Computed values

C$_{12}$F$_{8}$N$_{4}$O$_{2}$ (space group #12)
functional: DFT (LDA)
calculated band gap E$_{g}$: 1.15 eV

Cr$_{4}$ZrSe$_{8}$ (space group #164), ε$_{biax}$ = +0.75% in the (0001) plane
functional: OFR2
calculated band gap E$_{g}$: 0.00 eV

C$_{18}$H$_{12}$N$_{4}$ (space group #2)
functional: HSE06+D3(BJ)
calculated band gap E$_{g}$: 2.18 eV

Ca$_{3}$BeGe$_{6}$ (space group #6)
functional: DFT-HSE06
calculated band gap E$_{g}$: 0.00 eV